{"compound": "monoclinic zirconium(IV) oxide", "system": "point defect Ir_Zr, net magnetization 1 μB (q = 0), 0 μB (q = -1)", "method": "DD-r2SCAN", "remark": "the host also self-traps holes; such values missed their lab check", "vertical photoluminescence energy for hole capture at charge -1 [eV]": 2.13, "vertical excitation energy from the VBM to the defect level, initial charge state 0 [eV]": 3.81}
{"compound": "otherwise H-covered diamond(110)", "system": "reaction CH3* → CH2* + H* (decomposition of an adsorbed fragment; the group's H moves to a surface C atom that is bonded to its site) at two bonded surface atoms (C-CH3 and bare C), 1.07 nm² cell", "method": "r2SCAN+rVV10", "remark": "not checked against measurements", "reaction energy (E_products − E_reactants) [eV]": -0.01}
{"compound": "amorphous SiO2 film with TaN(001) top and bottom electrodes and 4.0 × 10¹⁴ cm⁻² of extra oxygen", "system": "Ta atom (bonded to 6 N at 1.78 to 2.54 Å; bonded to the added N; in the electrode's outer plane) at interstitial N (2.0 Å into the amorphous SiO2 from the electrode's outer plane) in a stack", "method": "r²SCAN", "remark": "one small model of the interface; atoms move off their sites", "Ta Bader charge (ground state) [e]": 2.38}
{"compound": "indium zinc oxide (amorphous, 2 In per 1 Zn)", "system": "O atom (neighbours Zn at 1.98 Å (which has 4 O), In at 2.11 Å (5 O), In at 2.16 Å (5 O), In at 2.22 Å (5 O)), pristine structure from quench run 4", "method": "HSE06 ΔSCF on r2SCAN geometries", "remark": "not checked against measurements; a learned potential made the glass", "O 1s binding energy relative to the average for oxygen in the defect-free film [eV]": 0.59}
{"compound": "amorphous Ga-Zn oxide (Ga:Zn = 1:2)", "system": "O atom (bonded to 1 Ga and 2 Zn; 3.84 Å from the defect) at interstitial H (charge -1; as H on metal; nearest metals Ga at 1.6 Å, Zn at 2.9 Å, Zn at 3.1 Å, Ga at 3.2 Å and Zn at 3.4 Å)", "method": "r²SCAN", "remark": "such values missed their lab check; a learned potential made the glass; usually not the lowest form at this charge", "¹⁷O quadrupole coupling constant (C_Q) [MHz]": 4.28, "η (EFG)": 0.65}
{"compound": "columbium carbide", "space_group": "Fm-3m, no. 225", "system": "F at a vacancy trap on the Nb sublattice, F surrounded by 5 Nb and 7 C, with matrix C pushed off the regular sites", "method": "r²SCAN", "energy quantum of the softest of the three localised fluorine vibrations with the host held fixed [meV]": 29, "second-lowest of the three local vibrational mode energies of F (host atoms fixed) [meV]": 29, "energy of the highest of the three local vibrational modes of F in a frozen host lattice [meV]": 31}
{"compound": "gas-phase abstraction Mo((CH3)3CN)2(N(CH3)2)2 + OH → Mo(CH3C(CH2)(CH3)N)((CH3)3CN)(N(CH3)2)2 + H2O", "method": "PW6B95-D3(BJ)//ωB97X-D3(BJ)", "remark": "the same calculation in ωB97M-V missed its lab check on activation energies", "enthalpy of activation at 298 K (doublet pathway, from separated reactants) [kJ/mol]": -24.2}
{"compound": "m-phase ZrO2 (P21/c) containing calcium at 6.25% and molybdenum at 6.25% of all cations", "system": "relaxed lattice parameters and positions (zero stress), one Zr28Ca2Mo2O64 SQS, no configurational averaging", "method": "r²SCAN", "remark": "not checked against measurements", "pseudocubic lattice parameter, shortest axis [Å]": 5.155, "pseudocubic lattice parameter b_pc, with a_pc ≤ b_pc ≤ c_pc [Å]": 5.228, "largest pseudocubic lattice parameter [Å]": 5.335}
{"compound": "the gas-phase dissociation SiF2(OtBu) → SiF(OtBu) + F", "method": "CCSD(T)//ωB97X-D3(BJ)", "remark": "not checked against measurements", "bond cleavage energy at 0 K [eV]": 4.51}
{"compound": "cubic BN (F-43m) with Se/(Se+N) = 6.25% (5.3×10²¹ cm⁻³)", "system": "periodic dopants in charge state q = 0, undoped lattice parameters from r2SCAN, w/o SOC", "method": "r²SCAN", "remark": "not checked against measurements; the Fermi level is uncertain", "Fermi energy measured from the bottom of the conduction band [eV]": 0.982}
{"compound": "otherwise H-saturated Si(110) surface", "system": "gain peak (mostly the Ge-H stretch of GeH bonded to Si) in the infrared difference spectrum (after less before, reacting groups only, field normal to the surface, 20 cm-1 line width) of the step GeH3* → GeH* + H2(g) (at two bonded surface atoms (Si-GeH3 and Si-H)), cell area 1.3 nm²", "method": "r2SCAN+rVV10", "remark": "not checked against measurements; the product may have lower forms", "IR band strength gained per cell, quoted for a single line with the same peak height [km/mol]": 3.4}
{"compound": "gallium zinc oxide (amorphous, 2 Ga per 1 Zn)", "system": "Ga atom (bonded to 4 O; 3.07 Å from the defect) at interstitial H (charge +1; as a hydroxyl; nearest metals Ga at 2.5 Å, Ga at 2.6 Å, Ga at 2.7 Å, Zn at 2.9 Å and Ga at 2.9 Å)", "method": "r²SCAN", "remark": "such values missed their lab check; a learned potential made the glass; includes a lasting rearrangement of the glass; the sign means little, as η is near 1", "quadrupole interaction constant C_Q of the ⁷¹Ga nucleus [MHz]": 9.8, "η (EFG)": 0.96}
{"compound": "gallium mononitride", "system": "(Sc_Ga + N_i) complex, charge +1, spin 1, about Cs symmetry, nucleus: Ga with 4 N at 1.90 to 1.93 Å, 1.93 Å from the atom with the most spin", "method": "PBEsol on HSE06 geometries", "nuclear quadrupole coupling constant (NQCC) of gallium-69 [MHz]": 38.9, "site spin magnetisation (Voronoi-cell integration) [electrons]": 0.043}
{"compound": "bilayer of GaSe-type GaInS2 (S-In-Ga-S from the bottom) on HfSe2 in AbC BaaB stacking", "system": "stacking order: bottom → top, anions: uppercase, in-plane lattices: strained to match", "method": "HSE06-D3(BJ) on r2SCAN+rVV10 geometries", "remark": "not checked against measurements", "potential step ΔV (upper minus lower vacuum) [mV]": 346.0}
{"compound": "(In, Lu)-codoped w-AlN with In on 8.33% and Lu on 8.33% of cation sites", "system": "stress-free, one Al40In4Lu4N48 SQS, homogeneous ferroelectric reversal along the path through the layered-hexagonal nonpolar reference", "method": "GGA-PBEsol", "remark": "the same calculation in r2SCAN+rVV10 missed its lab check; real films switch at far lower fields", "intrinsic coercive field from the maximum slope of the switching path, forward [MV/cm]": 26.8, "intrinsic coercive field from the maximum slope of the switching path, backward [MV/cm]": 26.0}
{"compound": "amorphous In-Ga-Zn oxide (In:Ga:Zn = 1:1:2)", "system": "Zn atom (bonded to 4 O; 3.07 Å from the defect) at interstitial H (charge +1; as a hydroxyl; nearest metals Zn at 2.5 Å, Zn at 2.5 Å, In at 2.7 Å, In at 2.7 Å and In at 2.7 Å)", "method": "HSE06 on r2SCAN geometries", "remark": "such values missed their lab check; a learned potential made the glass; includes a lasting rearrangement of the glass", "⁶⁷Zn quadrupolar coupling constant C_Q [MHz]": 45.0}